PBEsol ΔSCF on r2SCAN+rVV10 geometries run on hydroxylated monoclinic ZrO2 (001) facet with 7.5 μ-OH groups per nm², surface Zr atom (bonded to 6 O, and to N of the adsorbate; 1.1 Å below the adsorbate-free surface's top heavy atom) beside the adsorbed product of the step O-H* + Ta(NMe2)5 → O-Ta(NMe2)4* + HNMe2, areal coverage of 0.93 per square nanometer (remark: its lab check passed, but had no case like this; its calibration, in a metal, may not carry over; the product may have lower forms; less sure for a transition metal in a compound) finished: Zr 3d5/2 core-level binding energy (CLBE, from the surface's pre-adsorption vacuum level, aligned to one measured peak) = 186.23 eV